At the r2SCAN level, Ru3ZnGe2 (Cmmm) shows a formation energy of -0.18 eV per atom. According to r2SCAN, Sc3ZrAs4 (Pm-3m) has a formation energy of -1.53 eV per atom. At the r2SCAN level, Hf2NbSb2 (P4/nmm, #129) shows a formation energy of -0.49 eV per atom. At the r2SCAN+rVV10 level, SnSe4 (I-42d, #122) shows a formation energy of -0.15 eV per atom. At the HSE06 level, Y7Cu16BeO32 (P1, #1) shows a formation energy of -1.60 eV per atom. At the r2SCAN level, Mg2Pd2Ag (P4/mbm) shows a formation energy of -0.46 eV per atom. According to r2SCAN, Ba2Mg2Zn2B3As4N3 (P321) has a formation energy of -1.06 eV per atom. According to r2SCAN+U, Mn2AuInTe2O12 (P-1, #2) has a formation energy of -1.36 eV per atom. According to r2SCAN+U, K8FeW3O16 (P2/m, #10) has a formation energy of -2.08 eV per atom. At the r2SCAN level, InHf4S8 (R3m, #160) shows a formation energy of -1.64 eV per atom. According to r2SCAN, CdGa2GeN4 (I-42m, #121) has a formation energy of -0.31 eV per atom. According to r2SCAN, Be4BO4N (R3m, #160) has a formation energy of -2.58 eV per atom. At the r2SCAN level, Mo3ReSi8 (Pmn2_1, #31) shows a formation energy of -0.43 eV per atom. According to r2SCAN, LiGdMo2O8 (P2/c) has a formation energy of -2.58 eV per atom. At the HSE06 level, AlTiAsO6 (P4_2nm, #102) shows a formation energy of -2.40 eV per atom. At the r2SCAN level, W3ReC4 (P-6m2) shows a formation energy of -0.13 eV per atom. At the r2SCAN level, CaLu2ZrS6 (C2/m, #12) shows a formation energy of -2.20 eV per atom. At the r2SCAN+U level, CuMg4O5 (C2/m) shows a formation energy of -2.57 eV per atom. At the r2SCAN level, Cu3TaSe2S2 (Pmn2_1, #31) shows a formation energy of -0.56 eV per atom. At the r2SCAN level, ThPt2In (P6_3/mmc, #194) shows a formation energy of -1.08 eV per atom. According to r2SCAN, Ca5Pd2 (C2/c) has a formation energy of -0.48 eV per atom. At the r2SCAN level, Ga2V4O9 (P-3c1, #165) shows a formation energy of -2.45 eV per atom. At the r2SCAN level, Pd6Sn5Sb (Pmn2_1, #31) shows a formation energy of -0.49 eV per atom. At the r2SCAN level, Cs2ZrW3O12 (P4_332, #212) shows a formation energy of -2.63 eV per atom. According to r2SCAN, MnAl4 (Im-3m, #229) has a formation energy of -0.01 eV per atom. In experiments on MnAl4 (phase not stated), the formation enthalpy is -20.6 kcal/mol (298 K). According to r2SCAN, Ti3WCo2O (Fd-3m, #227) has a formation energy of -0.96 eV per atom. According to HSE06+D3, InGa3As4 (I-42m, #121) has a formation energy of -0.38 eV per atom. According to r2SCAN, CsTh2Ni6Si6 (I4/mmm, #139) has a formation energy of -0.60 eV per atom. According to r2SCAN+rVV10, BaIrSb2 (Cmcm) has a formation energy of -0.79 eV per atom. According to r2SCAN+U+rVV10, KCu3O4 (Pm-3n, #223) has a formation energy of -0.70 eV per atom. According to r2SCAN+rVV10, Mg3In2Sn3As8 (P-42m, #111) has a formation energy of -0.37 eV per atom. At the r2SCAN level, Pd2InGa (P4/mmm, #123) shows a formation energy of -0.57 eV per atom.